First-principles data

We ran r²SCAN+D3(BJ) on the (112̄0) Sc₄SnBiN₂ surface in #187 (film thickness 8.3 Å) and found that its density of states within about 0.2 eV of the Fermi energy is 0.636 states/eV per atom. We ran HISS on the (100) Nb₄VGa₃ surface in #140 (film thickness 10.1 Å) and found that its density of states within about 0.2 eV of the Fermi energy is 0.544 states/eV per atom. We ran vdW-DF3-opt1 on the (010) surface of Sc6Sb5Te in C2/m (18.5 Å film) and found that its density of states within about 0.2 eV of the Fermi energy is 0.407 states/eV per atom. When the (010) Cu₇Zn₂Ga₂ surface in #44 (film thickness 10.8 Å) is calculated with DFT (r2SCAN), the density of states within about 0.2 eV of the Fermi energy is 0.285 states/eV per atom. We ran DFT (r2SCAN) on Sc₃Ru₂Cu in #123 and found that its density of states within about 0.2 eV of the Fermi energy is 0.562 states/eV per atom. We ran vdW-DF2 on the (010) TiMo₃ surface in #11 (film thickness 4.4 Å) and found that its density of states within about 0.2 eV of the Fermi energy is 1.485 states/eV per atom. We ran hybrid DFT (HSE06) on Ti₂NbSn in #40 and found that its density of states within about 0.2 eV of the Fermi energy is 1.019 states/eV per atom. When the (100) surface of ScNb2Si2 in P4/mbm (13.7 Å film) is calculated with DFT (r2SCAN), the density of states within about 0.2 eV of the Fermi energy is 0.679 states/eV per atom. We ran DFT (LDA) on the (101̄0) Sc₃Rh₂In₃ surface in #189 (film thickness 19.2 Å) (remark: doubtful) and found that its density of states within about 0.2 eV of the Fermi energy is 0.621 states/eV per atom. When the (100) SrPt₂GaGe surface in #129 (film thickness 4.3 Å) is calculated with hybrid DFT (HSE06) (remark: doubtful), the density of states within about 0.2 eV of the Fermi energy is 0.390 states/eV per atom. We ran DFT (PBEsol) on the (10-10) surface of Hf4In2BN in P-3m1 (14.4 Å film) and found that its density of states within about 0.2 eV of the Fermi energy is 0.561 states/eV per atom. We ran DFT (r2SCAN) on the (110) ordered CoIn₀.₂Al₀.₈ surface in #123 (film thickness 6.0 Å) and found that its density of states within about 0.2 eV of the Fermi energy is 0.820 states/eV per atom. When the (100) surface of AgCuAu2Sn2 in Immm (6.0 Å film) is calculated with DFT (PBEsol) (remark: doubtful), the density of states within about 0.2 eV of the Fermi energy is 0.286 states/eV per atom. We ran DFT (PBEsol) on the (101̄0) MnCoGe surface in #189 (film thickness 5.3 Å) and found that its density of states within about 0.2 eV of the Fermi energy is 0.755 states/eV per atom, its spin polarization ratio near the Fermi energy is -14.75 % and its largest on-site spin moment is 3.417 μB. We ran DFT (r2SCAN) on the (11-20) surface of MgSc2O in R3m (4.8 Å film) and found that its density of states within about 0.2 eV of the Fermi energy is 1.171 states/eV per atom. We ran DFT (r2SCAN) on Cr₂Co in #139 and found that its density of states within about 0.2 eV of the Fermi energy is 0.654 states/eV per atom and its mean Fermi speed is 3.658 10⁵ m/s. When the (100) CaMg₂Cu₄ surface in #139 (film thickness 16.4 Å) is calculated with hybrid DFT (HSE06), the density of states within about 0.2 eV of the Fermi energy is 0.329 states/eV per atom. When Mg₄Pt₂PdAg in #166 is calculated with DFT (r2SCAN), the density of states within about 0.2 eV of the Fermi energy is 0.313 states/eV per atom. When an atomically thin sheet of NbMn₂S₆ in #12 (2 layers thick) is calculated with rVV10 (remark: doubtful: the cells may differ in a second way, such as a distortion that only some of them made, so their differences needn't come from the stated change), the density of states within about 0.2 eV of the Fermi energy is 0.413 states/eV per atom, the spin polarization ratio near the Fermi energy is -73.73 % and the largest on-site spin moment is 2.670 μB. When the (10-11) surface of Cu7In6 in R-3m (4.4 Å film) is calculated with r²SCAN+D3(BJ)-ATM, the density of states within about 0.2 eV of the Fermi energy is 0.463 states/eV per atom. When the (110) surface of Ir2ZnGa in P4/mmm (12.7 Å film) is calculated with vdW-DF-C09 (remark: doubtful), the density of states within about 0.2 eV of the Fermi energy is 0.582 states/eV per atom. We ran DFT (PBEsol) on a thin film exposing the (101̄0) face of TiPdIn (roughly 8 angstroms thick) (remark: doubtful: the average over energy may be far from the value at the Fermi level itself, and can even change the other way) and found that its density of states within about 0.2 eV of the Fermi energy is 1.205 states/eV per atom. We ran HISS on the (001) EuPtGe surface in #198 (film thickness 6.5 Å) and found that its density of states within about 0.2 eV of the Fermi energy is 0.388 states/eV per atom, its spin polarization ratio near the Fermi energy is -10.71 % and its largest on-site spin moment is 6.966 μB. When the (100) Mg₄Y₃Cu₂ surface in #12 (film thickness 7.7 Å) is calculated with DFT (LDA) (remark: doubtful), the density of states within about 0.2 eV of the Fermi energy is 1.010 states/eV per atom.